| Formula | Symmetry | Case | Theory | Remark | Result |
|---|---|---|---|---|---|
| gaseous RuH3 | - | name: ruthenium trihydride | B2GP-PLYP-D3(BJ)//ωB97X-D3(BJ) | not checked against measurements; a ground state's spin is unsure | adiabatic electron affinity 1.00 eV; VDE (anion) 1.00 eV |
| diamond cubic Si | Fd-3m | interstitial Ti, charge +1, 3 unpaired electrons, no free-carrier scattering | HSE06 (partly with r2SCAN force constants) + T-matrix and Boltzmann transport | the same calculation in r2SCAN missed its lab check on dopants that give free carriers; leaves out scattering by the defect's spin or reorientation | lattice heat conductivity for 1 × 10¹⁷ defects per cubic centimetre at room temperature 174 W m⁻¹ K⁻¹; lattice thermal conductivity at room temperature for a defect concentration of 1 × 10¹⁸ cm⁻³ 172 W m⁻¹ K⁻¹; lattice thermal conductivity at room temperature for a defect concentration of 1 × 10¹⁹ cm⁻³ 158 W m⁻¹ K⁻¹; lattice thermal conductivity at room temperature for a defect concentration of 1 × 10²⁰ cm⁻³ 102 W m⁻¹ K⁻¹; κL at room temperature with 1 × 10²¹ defects/cm³ 42.0 W m⁻¹ K⁻¹ |
| amorphous-phase InGaZnO4 | - | O atom (bonded to 1 In, 1 Ga and 1 Zn; 3.60 Å from the defect) at interstitial H (charge -1; as a hydroxyl; nearest metals Zn at 2.3 Å, Ga at 2.5 Å, Zn at 2.8 Å, Ga at 2.9 Å and Ga at 3.2 Å) | r2SCAN | such values missed their lab check; a learned potential made the glass; it may ionize in a larger cell; metals trap two of the electrons, and in HSE06 such forms are almost never as stable as charge +1; includes a lasting rearrangement of the glass | C_Q(¹⁷O) -3.30 MHz; quadrupolar asymmetry parameter ηQ 0.72 |
| the aqueous cleavage of the In-O bond of In(OH)2(H2O)-OGa(OH)2(H2O) (a cluster model of an oxide of In, Ga, Zn or Sn, such as IGZO or ITO) by oxalic acid | - | 3 further explicit waters, etchant at 1 mol/L, a path on which the metal first binds the new group | ωB97M-V/SMD//B3LYP-D4 | this method missed its lab check; the metal has fewer neighbors than in many solids, so may react far more easily than its film; the metal may hold too few waters; ωB97M-V's barriers on metals are below measured ones; forms with a further bridge, which can be much lower, were left out | ΔE‡_elec(gas) contribution to ΔG‡ (25 °C) 128.6 kJ mol⁻¹; ΔΔG‡_solv (continuum model, 25 °C) -64.5 kJ mol⁻¹; ZPE correction to the activation free energy at 25 °C 2.3 kJ mol⁻¹; thermal enthalpy contribution to ΔG‡ at 25 °C -4.8 kJ mol⁻¹; −TΔS contribution to ΔG‡ at 25 °C 10.2 kJ mol⁻¹ |